reaction Al(N(CH3)2)3* → Al(N(CH3)2)2* + N(CH3)2* on Al/Ni-terminated NiAl(110) precovered with 3.0 (Cp) per nm², surface cell area 1.64 nm²
functional: RPBE//rev-vdW-DF2
remark: the layer rearranges into a higher form than its reference, and a lower one may exist; it binds differently on the clean surface
TS energy shift, covered minus clean surface, gas-referenced: 2.47 eV

uncoated rutile-phase GeO2(110), ordered monolayer of the thiol C8H18S (R-SH → RS* + H*, R = octyl, H* on a surface anion), coverage 2.8 molecules nm⁻², 1 per surface cell
functional: rev-vdW-DF2
remark: this kind of calculation missed its lab check; sensitive to the slab's thickness; such tilts were far too large
θ_tilt of the chains (vs surface normal): 58 deg

one F atom on free-standing bicrystalline graphene with a 21.8° misorientation (pentagon-heptagon tilt boundary)
functional: r2SCAN+rVV10
remark: bonds of the sheet break open; the atom probably desorbs more easily than it passes
zero-point-energy correction to the through-sheet barrier measured from the adsorption minimum: 0.03 eV

reaction Pt(CH3)2(cod)* + O* → Pt(CH3)2* + cyclo[CH(O)CH2CH2CHCHCH2CH2CH]* on Pt(111), cod: 1,5-cyclooctadiene
functional: optB88-vdW//rev-vdW-DF2
remark: this method puts whole depositions too far uphill
reaction energy at infinite separation of the adsorbed species: -0.19 eV

4H-carborundum, B–Mg complex (BSi–MgSi), 4H polytype, charge +1, spin 1, on the quasi-cubic site of Si and the quasi-cubic site of Si, about C1 symmetry, nucleus: Si with 4 C at 1.85 to 1.88 Å, 1.85 Å from the atom with the most spin
functional: DD-PBE0 on HSE06 geometries
remark: the isotropic part lacks core polarization
²⁹Si a_iso: 12.6 MHz
anisotropic ²⁹Si hyperfine constant b (A∥ = a + 2b): 0.23 MHz

Ti2AlN [No. 194], Pt-on-N substitution (PtN)
functional: r2SCAN
QTAIM atomic charge q(Pt): -2.75 e
Pt magnetic moment: 0 μ_B
defect relaxation volume: 25.4 Å³
nearest Pt–Ti separation: 2.26 Å
nearest Pt–Al separation: 2.72 Å

HfAl2O5 (amorphous), reaction Al-O + H2 → Al-H + H-O of one molecule with one Al-O bond, FS, typical 1.79 Å Al–O bond with attacked Al (4 O) and leaving O (2 Al, 2 Hf, angles to the bond 107°, 109°, 110°)
functional: r2SCAN+rVV10
remark: a learned potential made the glass; other bonds change too; the attacked bond doesn't fully break
net Bader charge of the aluminum atom under attack: 2.49 e
net atomic charge of the leaving O from Bader analysis: -1.50 e
net Bader charge on the reacting molecule's attacking H: -0.68 e
Bader charge of the transferred hydrogen: 0.66 e

Si/Ti-terminated TiSi(210) with one Si atom 5.0 Å below the surface replaced by Rh, axes b < c < a
functional: BEEF-vdW on rescaled rev-vdW-DF2 geometries
remark: the same calculation in rev-vdW-DF2 missed its lab check on pure metals
E_sub (Rh replacing Si, solid Rh and Si as references): 1.04 eV